| Crystal | Symmetry | Case | Theory | Remark | V/N [A^3/atom] |
|---|---|---|---|---|---|
| PtRhCu6 | P4/mmm, tetragonal | - | MACE-MPA-0 (machine-learned potential) | - | 12.8 |
| MgGeP2O8 | C2/m, monoclinic | - | DFT-PBEsol | - | 10.6 |
| ordered Pb2TeBr0.5Cl1.5 | Cm, monoclinic | - | rVV10 | - | 33.4 |
| Cu2TeBr6 | R-3, rhombohedral | -2.4% [1-100] uniaxial strain | rev-vdW-DF2 | - | 28.3 |
| alpha-Ge3N4 | - | +1.2% equibiaxial strain in (11-20) | DFT (LDA) | doubtful: the cell isn't fully relaxed | 12.2 |
| Au3SnSb2 | Fmmm, orthorhombic | - | r²SCAN-L | - | 23.8 |
| PtGe3S4Se2Te2 | P1 | - | PET-OMat-S+D3(BJ) (machine-learned potential) | - | 21.6 |
| MgZnGeSe4 | I-4, tetragonal | - | WC | - | 24.3 |